Computed values

With r2SCAN, we obtain for tetragonal LaNi2GaP [P4/nmm, no. 129] a bulk modulus of 130 GPa.
Calculations on monoclinic Cs2RbNdF6 [P21/c, no. 14] with r2SCAN yield an enthalpy of formation of -3.5 eV atom⁻¹.
With r2SCAN, we obtain for orthorhombic ScAgGa2 [Cmcm, no. 63] a V/N of 18 Å^3/atom.
With r2SCAN+rVV10, we obtain for tetragonal BaAu2Te2 [I41/amd, no. 141] a V/N of 34 Å^3/atom.
With r2SCAN, we obtain for double perovskite Ba2HoSbO6 a modulus of rigidity of 90.2 GPa, a Young's modulus E of 225 GPa, a Poisson's ratio σ of 0.25, a density of 7.33 g/cm^3, a bulk modulus of 148 GPa and a universal anisotropy index (5G_V/G_R + K_V/K_R − 6) of 0.11.
Calculations on hexagonal RbMnZnH6 [P-6m2, no. 187] with HSE06 yield a calculated energy gap of 2.1 eV.
Calculations on monoclinic La2GaAl2 [C2/m, no. 12] with r2SCAN yield a 11 component of the elastic stiffness tensor in Voigt notation of 109 GPa, a 12 component of the elastic stiffness tensor in Voigt notation of 36.7 GPa, a 13 component of the elastic stiffness tensor in Voigt notation of 22.0 GPa, a 22 component of the elastic stiffness tensor in Voigt notation of 72.8 GPa, a 23 component of the elastic stiffness tensor in Voigt notation of 40.7 GPa and a 33 component of the elastic stiffness tensor in Voigt notation of 98.2 GPa.
With r2SCAN, we obtain for Sc4Ni2RhAu [R-3m] a density of electronic states at ε_F of 0.62 per eV per atom.